First-principles data

When cleavage fracture on a (111) plane decorated with Mo_Cu substitutional defects in copper (Cu) (No. 225) (4.52 Mo per nm² or 1 per 4 primitive cells of the plane, neutral cell, cut between atomic planes 2.06 Å apart) is calculated with RPBE on rescaled r²SCAN geometries (remark: not checked against measurements), the change in unrelaxed cleavage energy per Mo atom with respect to the pristine crystal is 0.30 eV, the critical stress σc for rigid cleavage, estimated at the r²SCAN peak-stress opening is 18.9 GPa and the peak traction change Δσ_max/σ_max,0 relative to the pure crystal (estimated at the r²SCAN peak opening) is 8.8 %.